According to LDA, antipolar orthorhombic (Pbca) ZrO2 with Gd on 6.25% of the cation sites and compensating vacancies on 1.56% of the O sites (clamped to the polar phase's (001) plane at 0% biaxial strain, in its own lowest orientation, one quasi-random Zr30Gd2O63 cell) (remark: not checked against measurements) has a film energy relative to the polar orthorhombic phase (Pca2_1) film of -6.6 meV per formula unit.
According to HSE06 on r2SCAN geometries, an O atom (bonded to 1 In, 2 Ga and 1 Zn; 2.98 Å from the defect) at interstitial H (charge -1; as H on metal; nearest metals Ga at 1.8 Å, In at 2.0 Å, Ga at 2.9 Å, In at 2.9 Å and In at 3.0 Å) in InGaZnO₄ with an amorphous structure (remark: such values missed their lab check; a learned potential made the glass; usually not the lowest form at this charge) has a NQCC C_Q for ¹⁷O of 3.53 MHz.